DFT results

At the r2SCAN level, an O atom (bonded to 2 In and 1 Ga; 2.97 Å from the defect) at an O vacancy holding one H (charge +1; as H on metal; the missing O was bonded to 2 Ga and 1 Zn; nearest metals Ga at 1.8 Å, Zn at 2.0 Å, Ga at 2.8 Å, Zn at 3.2 Å and In at 3.3 Å) in amorphous InGaZnO₄ (remark: such values missed their lab check; a learned potential made the glass) shows a quadrupole coupling C_Q of ¹⁷O of 4.72 MHz and a field-gradient asymmetry η of 0.57.